DFT-r2SCAN run on amorphous InGaZnO4 of low density (5.24 g/cm³), O atom (bonded to 4 In; 3.40 Å from the defect) at an O vacancy (charge +2; the missing O was bonded to 1 In, 1 Ga and 1 Zn; nearest metals In at 2.6 Å, Zn at 2.9 Å and Zn at 3.4 Å) (remark: such values missed their lab check; a learned potential made the glass; includes a lasting rearrangement of the glass) finished: quadrupole coupling C_Q of ¹⁷O = -3.71 MHz, field-gradient asymmetry η = 0.64